DFT results

compound  space group  method  incompressibility [GPa]
Hf2CrB6  P6/mmm  r2SCAN  241
hexagonal antiperovskite Ba$_3$SbN  -  r2SCAN+rVV10  31
Zr$_2$Pt$_9$In  P4/mmm  r2SCAN  231
YAg2SbS4  P2/m  r2SCAN  69
FePdTe$_4$  P2/m  r2SCAN+rVV10  49
ZrTa$_3$V$_8$  P3m1  r2SCAN  191
CoNiPt$_2$  P4/mmm  r2SCAN  226
Y$_5$Ru$_2$O$_{12}$  C2/m  r2SCAN  172
Y$_2$RuGeSi  C2/m  r2SCAN  105
W$_3$CrB$_4$  Amm2  r2SCAN  322
Ta2Ru5Si  Pbam  r2SCAN  288
YIrInGa$_4$  P4/mmm  r2SCAN  99